DFT results

HgS2Zn in Pna21 by r2SCAN+D4+SOC → electron band mass 0.12 m₀
HfZr2TiS2O6 in C2 by r2SCAN (remark: doubtful) → electron band mass 5.31 m₀
WTe2 in P-6m2, sheet, 1 layer by r2SCAN+rVV10 → electron band mass 0.30 m₀
K3RbCdP2 in R3m by SCAN+rVV10 → electron band mass 0.29 m₀
CdZn4Se4Te in I-4m2 by r2SCAN → electron band mass 0.11 m₀
As4Be2SiSn in I-4 by HSE06 → electron band mass 0.29 m₀
AgAl2CuSe4 in Amm2 by TASK → electron band mass 0.21 m₀
BeCd2HgTe4 in I-42m by PBEsol → electron band mass 0.07 m₀
Ag3CuSe8Y4 in P3m1 by PBEsol → electron band mass 0.60 m₀
O2STeZr2 in Imma by TASK → electron band mass 0.43 m₀
As5Ga6P in C2 by LDA → electron band mass 0.02 m₀
HfS2Se2Zr in Pm, ultrathin sheet, 1 layer by HSE06+D3(BJ) (remark: doubtful) → electron band mass 0.44 m₀
CaMg5P4 in P-3m1 by r2SCAN → electron band mass 0.46 m₀
HfS4Sn in C2/c by r2SCAN+D3(BJ) → electron band mass 0.60 m₀
AgInMg2Se4 in Cm by OFR2 → electron band mass 0.12 m₀
NbO8VY2 in I-4m2 by LDA → electron band mass 1.18 m₀
Al2AsB2Ga2P5 in C2 by PBEsol (remark: doubtful: it relaxed to a cell whose proportions differ from the given one's by over 8%) → electron band mass 0.32 m₀
At3La in Cmcm, ultrathin sheet, 1 layer by r2SCAN+D3(BJ) (remark: doubtful) → electron band mass 1.59 m₀
As2CoRhS2 in P21 by HLE17 (remark: doubtful) → electron band mass 2.35 m₀
SrCa2N2 in P-3m1 by mBEEF → electron band mass 0.29 m₀
AsNa6O12Rb3Sb2 in I222 by PBEsol → electron band mass 0.47 m₀
Cd2Zn2Hg2S3Se3 in Cm by AM05 → electron band mass 0.06 m₀
C2KRb in Pnma by SCAN+rVV10 → electron band mass 1.31 m₀
ClLaO2Pb in P21/m by PBEsol → electron band mass 0.63 m₀
LaSeTeTl in R3m by r2SCAN → electron band mass 1.13 m₀
Cs2H6Si in P-3m1 by HISS+SOC → electron band mass 0.41 m₀
LuO2 in C2/m by SCAN+rVV10 (remark: doubtful) → electron band mass 0.86 m₀
Pb2SiGeO6 in Fm-3m by MS2 → electron band mass 0.23 m₀
BaCu2O8Sr in P1 by EV93 → electron band mass 2.51 m₀
CdGaGeInN4 in I-4 by HSEsol → electron band mass 0.16 m₀
P2SiZn in Fdd2 by r2SCAN → electron band mass 0.35 m₀ [experiment: P2SiZn (I-42d): electron mass 0.4 m_e (single crystal)]
Cd6S2SeTe3 in Cm by PBEsol → electron band mass 0.06 m₀